DFT results

Crystal; Space group; Case; Theory; O vacancy migration barrier [eV]
CaCeUO6; P3m1; ion: O, by: vacancy, directions: 1; PBEsol (on a learned potential's structures, which DFT didn't relax again where its forces were small, with any size correction from that potential's own relaxations); 0.71
gahnite (ZnAl₂O₄); -; ion: O, by: vacancy, directions: 1; PBEsol (on a learned potential's structures, which DFT didn't relax again where its forces were small, with any size correction from that potential's own relaxations); 1.41
Y₃ScO₆; R3̄; -; r2SCAN (on a learned potential's structures, which DFT didn't relax again where its forces were small, with any size correction from that potential's own relaxations); 0.89
La2ThO5; R-3m; ion: O, by: vacancy, directions: 1; r2SCAN (on a learned potential's structures, which DFT didn't relax again where its forces were small, with any size correction from that potential's own relaxations); 0.69